DFT results

We ran DFT-HSE06 on the (100) facet of SrTiN<sub>2</sub> (P4/nmm, no. 129) (5.8 Å slab) and found that its mean distance to the nearest neighbour is 2.039 Å, its distance between the film's outermost nuclei is 3.911 Å and its shortest distance between two atoms is 1.760 Å. When the (100) surface of SrZnAsF (P4/nmm) (4.1 Å film) is calculated with DFT-HSE06, the mean distance to the nearest neighbour is 2.416 Å, the distance between the film's outermost nuclei is 2.900 Å and the shortest distance between two atoms is 2.385 Å. We ran DFT-r2SCAN on the (100) facet of Nb<sub>2</sub>Au (P4/nmm, no. 129) (8.4 Å slab) and found that its mean distance to the nearest neighbour is 2.729 Å, its distance between the film's outermost nuclei is 6.906 Å and its shortest distance between two atoms is 2.632 Å. When the (10-11) facet of TaPd<sub>3</sub> (P6<sub>3</sub>/mmc, no. 194) (13.2 Å slab) is calculated with DFT-r2SCAN, the mean distance to the nearest neighbour is 2.650 Å, the distance between the film's outermost nuclei is 12.62 Å and the shortest distance between two atoms is 2.484 Å. We ran DFT-r2SCAN on the (110) facet of Ga<sub>2</sub>GeS (I-42d, no. 122) (11.9 Å slab) and found that its mean distance to the nearest neighbour is 2.401 Å, its distance between the film's outermost nuclei is 10.93 Å and its shortest distance between two atoms is 2.349 Å. When a (001) film of HfTi2Sb (about 8 Å thick (on the ordered crystal's own axes), with Nb for the outermost Ti) is calculated with DFT-PBEsol, the mean distance to the nearest neighbour is 2.782 Å, the height between the outermost atoms is 6.603 Å and the distance from a replaced site to the nearest atom of the rest of the film is 2.638 Å. When the (100) facet of Fe<sub>4</sub>Pt<sub>4</sub>Ni (I4/mmm, no. 139) (4.0 Å slab) is calculated with DFT-PBEsol, the mean distance to the nearest neighbour is 2.522 Å, the distance between the film's outermost nuclei is 2.572 Å and the shortest distance between two atoms is 2.353 Å. We ran DFT-r2SCAN on the (101) facet of LuPb<sub>2</sub> (I4/mmm, no. 139) (14.5 Å slab) and found that its mean distance to the nearest neighbour is 3.189 Å, its distance between the film's outermost nuclei is 13.43 Å and its shortest distance between two atoms is 3.096 Å. When the (110) facet of LaYNi<sub>2</sub>Ge<sub>4</sub> (Amm2, no. 38) (5.9 Å slab) is calculated with DFT-r2SCAN, the mean distance to the nearest neighbour is 2.486 Å, the distance between the film's outermost nuclei is 4.993 Å and the shortest distance between two atoms is 2.253 Å. We ran DFT-PBEsol on a (110) film of NiFe (about 10 Å thick ({110} on the underlying cubic axes), with Mo for the outermost Fe) and found that its mean distance to the nearest neighbour is 2.424 Å, its height between the outermost atoms is 8.547 Å and its distance from a replaced site to the nearest atom of the rest of the film is 2.432 Å. When the (11-20) facet of V<sub>2</sub>AlN (P6<sub>3</sub>/mmc, no. 194) (4.3 Å slab) is calculated with DFT-r2SCAN, the mean distance to the nearest neighbour is 2.087 Å, the distance between the film's outermost nuclei is 2.962 Å and the shortest distance between two atoms is 1.854 Å. When the (10-10) facet of MgPb<sub>3</sub>S<sub>2</sub>Se<sub>2</sub> (R-3m, no. 166) (4.7 Å slab) is calculated with DFT-HSE06, the mean distance to the nearest neighbour is 2.670 Å, the distance between the film's outermost nuclei is 4.456 Å and the shortest distance between two atoms is 2.413 Å. When the (110) facet of α-MnO<sub>2</sub> (6.9 Å slab) is calculated with DFT-HSE06 (remark: not the ground state), the mean distance to the nearest neighbour is 1.829 Å, the distance between the film's outermost nuclei is 5.978 Å and the shortest distance between two atoms is 1.800 Å. When the (10-11) surface of V4W (R-3m) (10.6 Å film) is calculated with DFT-r2SCAN, the mean distance to the nearest neighbour is 2.443 Å, the distance between the film's outermost nuclei is 9.504 Å and the shortest distance between two atoms is 2.263 Å. We ran r²SCAN+D3(BJ) on a two-dimensional crystal of SnTiNb<sub>2</sub>S<sub>8</sub> (Cm, no. 8) (1 ML) and found that its mean distance to the nearest neighbour is 2.462 Å, its height between the outermost atoms is 3.103 Å, its lattice constant a is 3.459 Å and its lattice constant b is 12.14 Å. When a (10-10) film of Pd4Cu3Ga2 (about 7 Å thick (on the ordered crystal's own axes), with Mn for the outermost Cu) is calculated with DFT-PBEsol, the mean distance to the nearest neighbour is 2.520 Å, the height between the outermost atoms is 5.883 Å and the distance from a replaced site to the nearest atom of the rest of the film is 2.509 Å.